LaCu2Ge2 [I4/mmm]; RPBE; average DOS within approximately ±0.4 eV of the Fermi level: 0.289 states/eV per atom